{"compound": "BaB₂HfO₆", "space_group": "No. 148", "method": "MACE-MPA-0+D3(BJ) (machine-learned potential)", "remark": "without LO-TO splitting", "highest Γ-point phonon frequency [cm^-1]": 1204}
{"compound": "ordered Sr₀.₅Ca₀.₅O", "space_group": "No. 62", "method": "GGA-PBEsol", "atomic volume [Å³/atom]": 15.5}
{"compound": "ordered InPSTe₀.₅Se₂.₅", "space_group": "No. 1", "method": "HSE06 hybrid DFT", "calculated VBM–CBM gap [eV]": 2.25}
{"compound": "CoPtNi₂", "space_group": "No. 123", "method": "SevenNet-0 (machine-learned potential)", "remark": "without LO-TO splitting", "highest Γ-point phonon frequency [cm^-1]": 234}
{"compound": "AlN", "space_group": "No. 194", "method": "PET-OMat-S (machine-learned potential)", "lowest optical-branch frequency at the BZ center (negative for an imaginary mode) [cm^-1]": 177.8}
{"compound": "Si₄GePt₃", "space_group": "No. 146", "method": "MACE-MPA-0 (machine-learned potential)", "remark": "without LO-TO splitting", "highest Γ-point phonon frequency [cm^-1]": 318}
{"compound": "Sc3Sn", "space_group": "P63/mmc", "method": "GGA-PBEsol", "remark": "without LO-TO splitting", "highest Γ-point phonon frequency [cm^-1]": 252}
{"compound": "Ti₃Se₅S", "space_group": "No. 157", "method": "HSE06+D3(BJ)", "bulk modulus B [GPa]": 47}
{"compound": "PtPd₂Li", "space_group": "No. 123", "method": "PET-MAD-S 1.6 (machine-learned potential)", "lowest optical-branch frequency at the BZ center (negative for an imaginary mode) [cm^-1]": 124.6}
{"compound": "HfZrSiP", "space_group": "No. 160", "method": "GGA-PBEsol", "bulk modulus B [GPa]": 132}
{"compound": "MgRh2ZnGa2", "space_group": "P-3m1", "method": "HSE06 hybrid DFT", "formation energy [eV atom⁻¹]": -0.61}
{"compound": "B₂PAs", "space_group": "No. 115", "system": "+1.5% (100) biaxial strain", "method": "PET-OMat-S (machine-learned potential)", "lowest optical-branch frequency at the BZ center (negative for an imaginary mode) [cm^-1]": 252.2}